{"compound": "Ni", "space_group": "Fm-3m", "system": "solute Ag on the (111) surface, unreconstructed, with the B step (close-packed, with a triangular microfacet), on the vicinal (332) surface with terraces 11.3 Å wide, one Ag per 7.3 Å of step, with Ag in place of a step-edge Ni atom", "method": "RPBE on rescaled PBEsol geometries", "local magnetic moment on Ag [μB]": 0.0}